Calculated properties

Compound & Space group & System & Functional & Remark & Result \\
\hline
Pt3Cd2Ge & R-3m & - & r2SCAN & - & E_f -0.42 eV atom⁻¹ \\
YCuSi2 & Cmcm & - & r2SCAN & - & energy above the convex hull of competing phases 52 meV per atom; cohesive energy Ec 4.95 eV atom⁻¹; total DOS at the Fermi energy 0.17 per eV per atom \\
RbErTe2 & R-3m & - & r2SCAN+rVV10 & 4f moments left out & magnetization M 0.00 μB per atom \\
Fe2Co3Si & P-3m1 & - & r2SCAN & - & surface energy weighted by Wulff facet area fractions 2.52 J/m2; equilibrium morphology flatness 1.02; elongation of the equilibrium crystal shape 1; Wadell sphericity of the Wulff polyhedron 0.94; E_form (5 nm NP) -0.112 eV atom⁻¹ \\
Nb2NiSi2 & C2/m & (31-1) surface & r2SCAN & on (31−1), with the saddle 0.57 eV below the gas & DFT-r2SCAN reaction barrier for H2 dissociation starting from the free molecule and clean surface 0 eV \\
Mn2FeSi & F-43m & - & r2SCAN & - & K0 136 GPa \\
LaFe2Ge2 & I4/mmm & - & PBEsol & - & magnetization M 0.00 μB per atom \\
Ga4GeSb2Te & I-4 & - & r2SCAN & - & average volume per atom 27.7 Å³ per atom \\
CaAuCd(100) surface & Pnma & - & r2SCAN & - & work function φ 2.87 eV \\
lithium aluminum selenide(010) surface & Pna21 & atoms: as cut & r2SCAN+rVV10 & - & ionization energy (IE) calculated with a semilocal XC functional 5.95 eV; electron affinity Eea calculated with a semilocal XC functional 2.14 eV \\
CsCl-type IrGa & Pm-3m & (110) surface & r2SCAN & - & work function φ 5.05 eV \\
LiZn14Ge16SbO48 & R3 & non-spin-polarized & r2SCANh & - & E_f -1.75 eV atom⁻¹ \\